Within MACE-MPA-0 (machine-learned potential), a neutral arsenic-on-aluminum antisite (site 4 of 7) in Al7P6As (space group R3m) (56-atom supercell, elemental reference states) is found to have a formation enthalpy of 2.46 eV.

A neutral La interstitial in La3GeSe2 (space group Immm) (30-atom cell, from the pure elements) was studied in r2SCAN+SOC (remark: doubtful: it includes the strain energy of another functional's geometry), where its formation enthalpy equals 3.99 eV.

Within r2SCAN meta-GGA, a neutral sulfur vacancy (site 2 of 3) in CdZn5S3Se3 (space group R3) (24-atom supercell, elemental reference states) is found to have a formation enthalpy of 4.04 eV.

A neutral tin vacancy in CaLa2SnN (space group P4/mmm) (30-atom supercell, elemental reference states) was studied in GGA-PBEsol, where its formation enthalpy equals 4.03 eV.